Calculated properties

According to PBE0-D3(BJ), gaseous ZnEt2(NH3) has a Zn-L bond length (L bound through C) of 1.969 Å, a Zn-L bond length (L bound through N) of 2.338 Å, an IAO charge on the central Zn of 1.21 e and a Bader partial charge on the Zn centre of 0.85 e.

At the ωB97M-V//ωB97X-D3(BJ) level, the gas-phase dissociation Mo(cod)(CO)2⁺ → Mo(cod)(CO) + CO⁺ (cod: 1,5-cyclooctadiene) (remark: not checked against measurements) shows a D(0 K) of 9.79 eV.

According to ωB97M-V//r2SCAN+rVV10, the reaction Al(acac)3* + 3 H* (on O) → Al vacancy holding 3 H + Al(acac)3(g) at a top Al atom (originally bonded to 3 O) on bare amorphous Al2O3 (1.11 nm² cell) (remark: not checked against measurements; crowded by its periodic images; one patch of a glass that a learned potential made) has an energy to desorb the etch product of 2.82 eV.

At the scalar-relativistic r2SCAN level, the Sr + Lu system (two neutral atoms in free space) (lowest electronic state found) shows an energy of the second-lowest electron configuration found relative to the lowest at r = 0.8 Å of 0.47 eV, an energy of the second-lowest electron configuration found relative to the lowest at r = 0.9 Å of 0.38 eV, an energy of the second-lowest electron configuration found relative to the lowest at r = 1 Å of 0.85 eV, an energy of the second-lowest electron configuration found relative to the lowest at r = 1.1 Å of 0.61 eV, an energy of the second-lowest electron configuration found relative to the lowest at r = 1.2 Å of 0.30 eV and an energy of the second-lowest electron configuration found relative to the lowest at r = 1.3 Å of 0.27 eV.

At the RPBE//rev-vdW-DF2 level, the reaction TaBr4* → TaBr3* + Br* on Al-terminated Al3Ta(110) shows an intrinsic activation energy of the surface step, from the adsorbed reactant of 0.30 eV.

At the B2GP-PLYP-D3(BJ)//ωB97X-D3(BJ) level, the ionizing collision of an electron with a free As(O)H molecule producing AsO + H⁺ + 2e (remark: not checked against measurements) shows a thermochemical threshold at 0 K of 15.95 eV.

According to HSE06-D3(BJ)//r2SCAN+rVV10, a neutral Si atom on Ga's site in adsorbate-free GaN(11-20) (1.14 nm² cell) (remark: r2SCAN+rVV10 missed its lab check; the reference has a trapped carrier, so it depends on that one's depth) has a segregation energy from the fifth atomic layer to the top atomic layer (negative if favourable) of -0.74 eV, a segregation energy from the fifth atomic layer to the second atomic layer (negative if favourable) of -0.77 eV, a fifth-to-third atomic layer segregation energy ΔE_seg (negative when energetically favored) of -0.44 eV and a segregation energy from the fifth atomic layer to the fourth atomic layer (negative if favourable) of -0.19 eV.

At the r2SCAN-D4/SMD//B3LYP-D4 level, the Al-O bond-breaking reaction in wet etching of Al silicate (cluster model [Al(OH)3-OSi(OH)3]⁻) by aqueous H3PO4 (3 further explicit waters, etchant at 1 mol/L, a path on which the metal first binds the new group) (remark: this method missed its lab check; includes the metal's uptake of water; the metal may hold too few waters; forms with a further bridge, which can be much lower, were left out) shows a G_rel of the product complex (25 °C, reference: infinitely separated reactants) of -32.5 kJ mol⁻¹.